Calculated properties

Crystal & Space group & Case & Method & Remark & Result \\
\hline
monoclinic ordered NbAs$_{0.5}$P$_{0.5}$ (010) surface & Pc & 14.3 Å thick & DFT (PBE) & doubtful: it includes the strain energy of another functional's geometry & surface energy σ 1.9 J m-2 \\
monoclinic PbSbS$_{2}$Br & C2/m & point defect $\mathrm{As_{S}}$ (4-fold site), 1 out of 12 & DFT (r2SCAN) & doubtful & substitution energy E$_{sub}$ 1.6 eV \\
orthorhombic lithium metagermanate (100) surface & Cmc2$_{1}$ & 14.4 Å thick & DFT (PBEsol) & - & CBM depth below vacuum 2.5 eV \\
monoclinic ordered Ta$_{0.5}$Nb$_{1.5}$O$_{5}$ & Cm & - & DFT (PBEsol) & doubtful: the cell and its end members may not have kept one structure & ΔE$_{mix}$ vs. Cmmm Ta$_{2}$O$_{5}$ and Cmmm Nb$_{2}$O$_{5}$ -0.225 meV atom⁻¹ \\